Formula  Space group  Theory  Result
Li3TlCl6  C2  r²SCAN+rVV10  lowest optical vibration 73 cm⁻¹; highest vibration at Γ, with the longitudinal shift 358 cm⁻¹; total width of the hyperbolic ranges 155 cm⁻¹; lowest polar vibration 80 cm⁻¹
KO3Ta  Pm-3m  r²SCAN+rVV10  lowest optical vibration 52 cm⁻¹; highest vibration at Γ, with the longitudinal shift 810 cm⁻¹
NaScSe2  R-3m  r²SCAN+rVV10  lowest optical vibration 133 cm⁻¹; highest vibration at Γ, with the longitudinal shift 307 cm⁻¹
α-GeSe  -  r²SCAN+rVV10  lowest optical vibration 35 cm⁻¹; highest vibration at Γ, with the longitudinal shift 236 cm⁻¹
GdH6IrLi  F-43m  r2SCAN  lowest optical vibration 122 cm⁻¹; highest vibration at Γ, without the longitudinal shift 1854 cm⁻¹; frequency of H in step with its own copies 1147 cm⁻¹
PtSe3Sr4  Pm-3m  r²SCAN+rVV10  lowest optical vibration 48 cm⁻¹; highest vibration at Γ, with the longitudinal shift 197 cm⁻¹
AgSbS2  R-3m  r²SCAN+rVV10  lowest optical vibration 46 cm⁻¹; highest vibration at Γ, with the longitudinal shift 255 cm⁻¹; frequency of Ag in step with its own copies 70 cm⁻¹
CsNaP2Pd  Cmcm  r²SCAN+rVV10  lowest optical vibration 55 cm⁻¹; highest vibration at Γ, with the longitudinal shift 509 cm⁻¹; frequency of Na in step with its own copies 130 cm⁻¹
Y2O2(CN2)  P-3m1  r²SCAN+rVV10  lowest optical vibration 120 cm⁻¹; highest vibration at Γ, with the longitudinal shift 2229 cm⁻¹; total width of the hyperbolic ranges 243 cm⁻¹
ClISn  Pnma  r²SCAN+rVV10  lowest optical vibration -25 cm⁻¹; highest vibration at Γ, with the longitudinal shift 216 cm⁻¹
CCuNO  Cmcm  r²SCAN+rVV10  lowest optical vibration -87 cm⁻¹; highest vibration at Γ, with the longitudinal shift 2175 cm⁻¹
monoclinic NaS2Sb  -  r²SCAN+rVV10  lowest optical vibration 58 cm⁻¹; highest vibration at Γ, with the longitudinal shift 338 cm⁻¹; frequency of Na in step with its own copies 152 cm⁻¹
NaSbTe2  R-3m  r²SCAN+rVV10  lowest optical vibration 65 cm⁻¹; highest vibration at Γ, with the longitudinal shift 183 cm⁻¹; frequency of Na in step with its own copies 133 cm⁻¹
I2Pb  R3m  r²SCAN+rVV10  lowest optical vibration 58 cm⁻¹; top vibration frequency 133 cm⁻¹
cubic BaCl2  Fm-3m  r²SCAN+rVV10  lowest optical vibration 135 cm⁻¹; top vibration frequency 211 cm⁻¹
KCu4Se4  Fm-3  r²SCAN+rVV10  lowest optical vibration 32 cm⁻¹; highest vibration at Γ, without the longitudinal shift 273 cm⁻¹; frequency of K in step with its own copies 72 cm⁻¹